First-principles data

Calculations on MnGaGe (space group No. 129) (biaxially strained by -1% in the (100) plane) with PET-OMat-S (machine-learned potential) yield a volume of 15.0 Å³/atom.